Computed values

With r²SCAN+rVV10, we obtain for a slab model of the monoclinic Hf₀.₅Zr₀.₅O₂ (100) surface (P21/c, free-standing, 6 cation layers) (Hf and Zr in alternate planes, with 1 × (O replaced by 2 F) on each face per 27 Å² cell) (remark: not checked against measurements) a mean cation q_Bader (cation layer 1 from the surface, two-face average) of 2.66 e, a mean cation q_Bader (cation layer 2 from the surface, two-face average) of 2.66 e and a mean cation q_Bader (cation layer 3 from the surface, two-face average) of 2.66 e.
With r2SCAN, we obtain for an O atom (of a hydroxyl; neighbours In at 2.18 Å (which has 6 O), In at 2.20 Å (5 O), In at 2.33 Å (6 O); H at 0.971 Å; 0.97 Å from the defect) at interstitial H (charge +1; as a hydroxyl; nearest metals In at 2.7 Å, In at 2.7 Å, In at 2.8 Å, Ga at 3.1 Å and In at 3.5 Å) in amorphous ternary oxide containing indium and gallium in a mole ratio of 3 to 1 (remark: not checked against measurements; a learned potential made the glass; without the cell's charged background, about 0.2 eV higher per unit of positive charge; with the core hole its sign may differ) an initial-state O 1s core-level shift (CLS) from the mean O binding energy in the defect-free film of 1.32 eV and an initial-state ΔBE(O 1s) vs. the same atom without the defect of 1.70 eV.
Calculations on a single Ag adatom on free-standing pristine monolayer 1H-WSe₂ under 4% biaxial tensile strain with r²SCAN+rVV10 (remark: not checked against measurements) yield a through-sheet diffusion barrier from where the atom lands of 2.33 eV.
With optB86b-vdW, we obtain for a bilayer of GaSe-type Ga2SeTe (Te-Ga-Ga-Se from the bottom) on SnSe2 in AbC BccB stacking (sites lettered from the bottom, anions in capitals, strained to a common lattice) (remark: not checked against measurements; rough, as the gap is nearly or fully closed; sensitive to the choice of valence shells) an energy relative to AbC AbbA stacking of 7.92 meV per unit cell and a vertical distance between the nearest atomic planes of adjacent layers of 3.210 Å.
Calculations on the reaction H2(g) + Cl* → H* + HCl(g) (exchange with a surface group; the molecule's H atom bonds to the surface group's Cl atom, and the rest of the molecule stays on the surface) at a surface Ga atom on otherwise clean GaN(10-10) (a neighbouring N bears H, 1.32 nm² cell) with r²SCAN+rVV10 (remark: the saddle covers only part of the step) yield a TS distance between the H and Cl atoms that become bonded of 3.15 Å, a TS bond length of the H–H bond that is cleaved of 0.75 Å, a TS bond length of the Ga–Cl bond that is cleaved of 3.14 Å and a lower bound on the TS imaginary frequency of 59 1/cm.
With DD-r²SCAN, we obtain for Mg incorporated on the Si sublattice complexed with Ti incorporated on the Si sublattice in 4H-SiC (in its lowest form at each charge) (remark: not checked against measurements) a relaxation volume for q = -2, EF at the VBM of 13.4 Å³, a charge-state -2 relaxation volume, Fermi level pinned to the conduction band edge of 12.4 Å³, a strain derivative of the defect formation energy, dE_f/dε, for biaxial tension in the (001) plane, q = -2, EF at the VBM of -310 meV/%, a lowest slope of formation energy vs. tensile strain among defect orientations, uniaxial stress along [100], charge -2, Fermi level at the valence band maximum of -141 meV/% and a max. dE_f/dε over orientations (uniaxial stress ∥ [100], tensile ε > 0, q = -2, EF = E_VBM) of -92 meV/%.
With G0W0@ωB97X-D3(BJ)//ωB97X-D3(BJ), we obtain for gaseous PH2(NCO) (name: (isocyanato)phosphine) an electron binding energy of occupied level 1, numbered downward from the highest with degenerate levels taken together of 10.1 eV, an electron binding energy of occupied level 2, numbered downward from the highest with degenerate levels taken together of 11.4 eV, an electron binding energy of occupied level 3, numbered downward from the highest with degenerate levels taken together of 13.0 eV, an electron binding energy of occupied level 4, numbered downward from the highest with degenerate levels taken together of 14.5 eV, an electron binding energy of occupied level 5, numbered downward from the highest with degenerate levels taken together of 16.1 eV and an electron binding energy of occupied level 6, numbered downward from the highest with degenerate levels taken together of 16.3 eV.
Calculations on Bi incorporated on the Cd sublattice in zincblende CdS with HSE06 + a hydrogenic model with r²SCAN's band mass (remark: spin-orbit coupling matters here, and is left out) yield an ε(0/+) − Ev of 2.08 eV and an Ec − ε(0/+) of 0.03 eV.
With r²SCAN-D4/SMD//B3LYP-D4, we obtain for the aqueous cleavage of the Al-O bond of AlCl2(H2O)-OAl(OH)2(H2O) (a cluster model of Al2O3) by acid hydrolysis with H3O⁺ (3 further explicit waters, etchant at 1 mol/L, hydrolysis) (remark: this method missed its lab check; includes the metal's uptake of water; the metal may hold too few waters; forms with a further bridge, which can be much lower, were left out) a G_rel of the reactant complex (RC) at 25 °C, with the infinitely separated reactants set to zero of -48.7 kJ/mol, a ΔG‡ (Al–O cleavage, 25 °C, vs. separated reactants) of -17.0 kJ/mol and a relative free energy of the product complex (PC) at 25 °C, with the sum of the isolated reactants set to zero of -27.3 kJ/mol.
Calculations on the first transition state in the aqueous cleavage of the Si-H bond of Si(SiH3)3-H (a cluster model of silicon) by HF (4 further explicit waters, etchant at 1 mol/L, associative path; at this point: Si-F forms and 2 H transfers) with ωB97M-V/SMD//B3LYP-D4 (remark: the vibrations don't confirm a saddle) yield a Wiberg index of the scissile Si–H bond to the leaving group of 0.91, a partial charge on the central Si from IAO population analysis of 0.30 e, a charge of the departing H atom in the intrinsic atomic orbital basis of -0.14 e and a Wiberg bond index of the forming Si–F bond of 0.22.
Calculations on a Pd interstitial in As₂Se₃ in C2/m with DD-RSH-CAM (remark: a lower state may be missing; a further charge may be stable; this method missed its lab check) yield a lowest stable charge state of 0.00 e.
With DD-r²SCAN, we obtain for Pt on Ga's site in CuAu-I ordered InGaAs2 in P-4m2 (an ordered alloy, in its lowest form at each charge) (remark: not checked against measurements) a relaxation volume for q = -1, EF at the VBM of -2.9 Å³, a charge-state -1 relaxation volume, Fermi level pinned to the conduction band edge of -18.8 Å³, a strain derivative of the defect formation energy, dE_f/dε, for biaxial tension in the (001) plane, q = -1, EF at the VBM of -87 meV/% and a sensitivity of the formation energy to tensile strain along [100] of the tetragonal unit cell with transverse directions stress-free, charge state -1, EF = VBM of -43 meV/%.